Simulation summary

hybrid DFT (HSE06) predicts that SnSc2Mg [P4/mmm, no. 123] has a calculated band gap Eg of 0.00 eV. DFT-PBEsol predicts that Al5InSb6 [C222, no. 21] has a calculated band gap Eg of 1.04 eV.